Computed values

| Formula | Space group | Case | Method | Remark | Result |
|---|---|---|---|---|---|
| BaNb2O6 | Pbam | Cl on O's site, site 4h at 0.2 0.54 0.5 | r2SCAN with HSE06 band edges | further charges may be stable | E_ZPL (hole capture, initial charge 0) 3.59 eV; reorganisation energy λ for hole capture by a centre of charge 0 0.73 eV; average vibrational quantum for hole capture by a center of charge 0 89 meV; lower bound to the Huang-Rhys S factor for hole capture at a centre in charge state 0 8.2; classical nonradiative hole-trapping barrier (defect charge 0 before capture) 2.82 eV; luminescence band maximum for radiative capture of a hole by the defect with charge 0 2.86 eV |
| YAG (yttrium aluminum garnet) | - | Cr(Al) center, Wyckoff position 16a (0, 0, 0) | DD-RSH-CAM | - | E_ZPL (electron capture, initial charge +1) 6.18 eV; structural relaxation energy after a defect of charge +1 captures an electron 1.13 eV; average phonon energy for electron capture in charge state +1 90 meV; lower bound on the Huang–Rhys factor S for electron capture in charge state +1 12.7; classical nonradiative multiphonon (NMP) barrier for electron capture in charge state +1 5.61 eV; peak photon energy emitted if electron capture by the +1 charge state is radiative 5.05 eV |
| Ga2GeO5 | Cmcm | Fe on Ga's site | r2SCAN with HSE06 band edges | further charges may be stable | E_ZPL (electron capture, initial charge +1) 2.86 eV; structural relaxation energy after a defect of charge +1 captures an electron 1.24 eV; average phonon energy for electron capture in charge state +1 74 meV; lower bound on the Huang–Rhys factor S for electron capture in charge state +1 16.6; classical nonradiative multiphonon (NMP) barrier for electron capture in charge state +1 0.53 eV; peak photon energy emitted if electron capture by the +1 charge state is radiative 1.62 eV |
| Cu2O | Pn-3m | F on O's site | DFT-HSE06 | - | E_ZPL (electron capture, initial charge 0) 1.27 eV; structural relaxation energy after a defect of charge 0 captures an electron 0.13 eV; average phonon energy for electron capture in charge state 0 34 meV; lower bound on the Huang–Rhys factor S for electron capture in charge state 0 3.7; classical nonradiative multiphonon (NMP) barrier for electron capture in charge state 0 2.62 eV; peak photon energy emitted if electron capture by the 0 charge state is radiative 1.15 eV |